Calculated properties

The (0001) surface plane of ilmenite-type MgSnO₃ (outermost layer Mg, subsurface 3 O, from the bulk band edges) was studied in r2SCAN, where its electron affinity (EA) equals 2.69 eV.
Within r2SCAN+U, the (100) surface plane of Ga1 Mo1 O4 [I4₁md, #109] (outermost layer O, subsurface GaMoO₂, from the bulk band edges) is found to have an electron affinity (EA) of 4.71 eV.
Within r2SCAN, the (111̄) surface plane of Ag2 O7 P2 [C2/m, #12] (outermost layer O, subsurface O, from the bulk band edges) is found to have an electron affinity (EA) of 7.12 eV.
The (100) surface plane of Ba2 Mg1 O6 U1 [Fm3̄m, #225] (outermost layer MgUO₄, subsurface Ba₂O₂, from the bulk band edges) was studied in HSE06, where its electron affinity (EA) equals 1.57 eV.
The (101̄) surface plane of beta-Gd₂B₄O₉ (outermost layer BO, subsurface O, from the bulk band edges) was studied in r2SCAN, where its electron affinity (EA) equals 2.89 eV.
Within HSE06, the (110) surface plane of Al1 Cl3 [C2/m, #12] (outermost layer Cl, subsurface Al, from the bulk band edges) is found to have an electron affinity (EA) of 3.26 eV.
The (011̄2) surface plane of Ba4 Hf1 O6 [R3̄c, #167] (outermost layer O, subsurface 2 Ba, O, O, Ba and O, from the bulk band edges) was studied in r2SCAN, where its electron affinity (EA) equals -0.67 eV.
Within r2SCAN+rVV10, the (130) surface plane of C₁₀H₈N₆Se₂Zn [Cmce, #64] (outermost layer H, subsurface HSe, C₂H (out of C₄H₂N), N, C, C₂HN (out of C₄H₂N), H, N, Zn, N and HSe, from the bulk band edges) is found to have an electron affinity (EA) of 3.91 eV.
The (001) surface plane of Ag1 Al1 Hg2 Te4 [I4̄2m, #121] (outermost layer a half-occupied layer of Hg, subsurface 2 Te, from the bulk band edges) was studied in r2SCAN+rVV10, where its electron affinity (EA) equals 4.51 eV.
The (111) surface plane of Ca3 Mg1 Te4 [P4/mmm, #123] (outermost layer CaTe, subsurface MgTe, from the bulk band edges) was studied in HSE06, where its electron affinity (EA) equals 2.73 eV.
Within HSE06, the (11̄0) surface plane of kermesite (Sb₂OS₂) (outermost layer S, subsurface a half-occupied layer of Sb, SbO and S, from the bulk band edges) is found to have an electron affinity (EA) of 4.22 eV.
Within HSE06, the (001) surface of RbNaO [P4/nmm] (ending in Rb over O, from the bulk band edges) (remark: The ionisation energy lies outside the usual range, so it may be wrong) is found to have an electron affinity (EA) of -1.57 eV.
The (011) surface of Ba3As14 [P21/c] (ending in As over half a plane of As, Ba, As, As and 2 As, from the bulk band edges) was studied in r2SCAN+rVV10, where its electron affinity (EA) equals 3.49 eV.
Within HSE06, the (031) surface plane of La4 O12 Zr3 [P1̄, #2] (outermost layer La4 O12 Zr3, subsurface La4 O12 Zr3, from the bulk band edges) is found to have an electron affinity (EA) of 0.50 eV.
Within r2SCAN, the (0001) surface plane of Bi2 O12 S3 [R3̄, #148] (outermost layer Bi, subsurface 3 O, from the bulk band edges) is found to have an electron affinity (EA) of 2.60 eV.
Within r2SCAN, the (101) surface plane of Ag2 B1 In1 Se4 [I4̄, #82] (outermost layer Ag, subsurface Se, from the bulk band edges) is found to have an electron affinity (EA) of 4.49 eV.